compound	theory	remark	reaction energy with each species adsorbed separately [eV]
H₂O* → OH* + H* on Ru(101̄1)	optB88-vdW//rev-vdW-DF2	not checked against measurements	-0.76